Within LAK with a full core hole on r²SCAN geometries, an O atom (neighbours Ga at 1.82 Å (which has 5 O), Ga at 1.89 Å (4 O), In at 2.09 Å (5 O)) in underdense amorphous InGaZnO4 of density 5.24 g/cm³ (defect-free cell from quench 7, reconstructed into a lower-energy geometry, 1 eV spectral smearing, energy scale anchored to the experimental peak of ZnO) (remark: such values missed their lab check; a learned potential made the glass) is found to have an onset of the O K-edge absorption (where the cross-section reaches 0.25 Mb) of 532.51 eV, a centroid of the O K-edge absorption (over 528 to 548 eV) of 538.89 eV, a peak energy of the O K-edge absorption (1st of 2 peaks) of 535.4 eV and a peak energy of the O K-edge absorption (2nd of 2 peaks) of 537.9 eV.

An O atom (neighbours Ga at 1.84 Å (which has 4 O), Ga at 1.85 Å (4 O), Ga at 2.01 Å (5 O)) in gallium zinc oxide (amorphous, 1 Ga per 1 Zn) (no defects, quench #2, broadening = 1 eV, energy calibrated to expt. ZnO peak) was studied in LAK with a full core hole on r²SCAN geometries (remark: such values missed their lab check; a learned potential made the glass), where its onset of the O K-edge absorption (where the cross-section reaches 0.25 Mb) equals 533.11 eV, its centroid of the O K-edge absorption (over 528 to 548 eV) equals 538.81 eV and its peak energy of the O K-edge absorption (the only peak) equals 534.9 eV.

Within r²SCAN with half a core hole, an O atom (of a hydroxyl; neighbours Ga at 1.91 Å (which has 4 O), Zn at 2.02 Å (4 O); H at 0.984 Å; 0.98 Å from the defect) at interstitial H (charge +1; as a hydroxyl; nearest metals Ga at 2.5 Å, Zn at 2.5 Å, Zn at 2.8 Å, Ga at 3.0 Å and Zn at 3.3 Å) in gallium zinc oxide (amorphous, 1 Ga per 2 Zn) (broadening = 1 eV, energy calibrated to expt. ZnO peak) (remark: such values missed their lab check; a learned potential made the glass; includes a lasting rearrangement of the glass) is found to have an onset of the O K-edge absorption (where the cross-section reaches 0.25 Mb) of 533.97 eV, a centroid of the O K-edge absorption (over 528 to 548 eV) of 540.17 eV, a peak energy of the O K-edge absorption (1st of 2 peaks) of 536.2 eV and a peak energy of the O K-edge absorption (2nd of 2 peaks) of 539.7 eV.

Within r²SCAN with a full core hole, an O atom (neighbours Ga at 1.87 Å (which has 5 O), Ga at 1.97 Å (4 O), In at 2.03 Å (6 O); 3.56 Å from the defect) at an O vacancy (charge 0; the missing O was bonded to 4 Ga; nearest metals Ga at 1.9 Å, Ga at 1.9 Å, Ga at 2.4 Å, Ga at 2.8 Å and Ga at 3.1 Å) in indium gallium oxide (amorphous, 1 In per 5 Ga) (broadening = 1 eV, energy calibrated to expt. ZnO peak) (remark: such values missed their lab check; a learned potential made the glass; includes a lasting rearrangement of the glass) is found to have an onset of the O K-edge absorption (where the cross-section reaches 0.25 Mb) of 531.67 eV, a centroid of the O K-edge absorption (over 528 to 548 eV) of 538.94 eV, a peak energy of the O K-edge absorption (1st of 3 peaks) of 533.5 eV, a peak energy of the O K-edge absorption (2nd of 3 peaks) of 535.5 eV and a peak energy of the O K-edge absorption (3rd of 3 peaks) of 541.1 eV.